| formula | space group | theory | result |
|---|---|---|---|
| LiBe3AlS5 | C2221 | r2SCAN meta-GGA | ΔH$_{f}$ -1.3 eV per atom |
| LiTc2Rh3 | P-6m2 | r2SCAN meta-GGA | magnetic moment 0.0 Bohr magnetons per atom |
| ordered In$_{0.5}$Ga$_{0.5}$S | I4/mcm, #140 | rev-vdW-DF2 | ΔH$_{f}$ -0.6 eV per atom |
| lithium radium fluoride (LiRaF$_{3}$) | Pm$\bar{3}$m, #221 | r2SCAN meta-GGA | crystallographic density D$_{x}$ 7.12 g/cm^3; E$_{hull}$ (compound itself excluded from the hull) -24 meV atom⁻¹; cohesion energy 4.87 eV per atom |
| In2SeS | R3m | r²SCAN+rVV10 | m$_{e}$* 0.16 m_0 |
| Fe₄ZnB₄ | Immm | PBEsol, Reuss's bound at 300 K | bulk modulus in the Reuss approximation at 300 K calculated with the PBEsol functional 221.2 GPa |
| Y2RhGeH3 | Amm2 | r2SCAN meta-GGA | ΔH$_{f}$ -0.7 eV per atom |
| palladium indium tin sulfide (Pd$_{3}$InSnS$_{2}$) | R$\bar{3}$m, #166 | r2SCAN meta-GGA | magnetic moment 0.0 Bohr magnetons per atom |